Simulation summary

scalar-relativistic r2SCAN predicts that an isolated pair of neutral Kr and Ba atoms (lowest electronic state found, spin-unrestricted) has a 2M_S at R = 0.8 Å of 0.00, a 2M_S at R = 0.9 Å of 0.00, a 2M_S at R = 1 Å of 0.00, a 2M_S at R = 1.1 Å of 0.00, a 2M_S at R = 1.2 Å of 2 and a 2M_S at R = 1.5 Å of 2.
scalar-relativistic r2SCAN predicts that the Tc + Sb system (two neutral atoms in free space) (unrestricted formalism, lowest electronic state obtained) (remark: spin-contaminated, so the true ground state's may differ) has a 2M_S at R = 1.4 Å of 0.00, a 2M_S at R = 2.2 Å of 4 and a 2M_S at R = 2.4 Å of 4.
scalar-relativistic r2SCAN gives the Ge + Pd system (two neutral atoms in free space) (unrestricted formalism, lowest electronic state obtained) a 2M_S at R = 1.3 Å of 2, a 2M_S at R = 1.4 Å of 0.00, a 2M_S at R = 1.5 Å of 0.00, a 2M_S at R = 1.6 Å of 0.00, a 2M_S at R = 1.8 Å of 0.00 and a 2M_S at R = 2 Å of 0.00.
scalar-relativistic LDA gives the Be + Cr system (two neutral atoms in free space) (unrestricted formalism, lowest electronic state obtained) (remark: unlike r2SCAN's) a 2M_S at R = 1.3 Å of 2.
scalar-relativistic r2SCAN predicts that the Be + Ru system (two neutral atoms in free space) (unrestricted formalism, lowest electronic state obtained) has a 2M_S at R = 0.9 Å of 0.00, a 2M_S at R = 1 Å of 0.00, a 2M_S at R = 1.1 Å of 2, a 2M_S at R = 1.2 Å of 2, a 2M_S at R = 1.3 Å of 2 and a 2M_S at R = 1.4 Å of 2.
scalar-relativistic Hartree-Fock gives the Ru + Xe system (two neutral atoms in free space) (unrestricted formalism, lowest electronic state obtained) (remark: unlike r2SCAN's) a 2M_S at R = 0.5 Å of 2, a 2M_S at R = 2.2 Å of 4 and a 2M_S at R = 2.4 Å of 4.
scalar-relativistic r2SCAN predicts that a free neutral Cl atom (lowest spin-unrestricted state found) has a net number of unpaired spins of 1 and a highest occupied orbital energy of -8.44 eV.
scalar-relativistic Hartree-Fock gives the Fe + Ba system (two neutral atoms in free space) (unrestricted formalism, lowest electronic state obtained) (remark: unlike r2SCAN's) a 2M_S at R = 0.4 Å of 2, a 2M_S at R = 0.5 Å of 2, a 2M_S at R = 1.3 Å of 2, a 2M_S at R = 1.4 Å of 2, a 2M_S at R = 1.5 Å of 2 and a 2M_S at R = 1.6 Å of 2.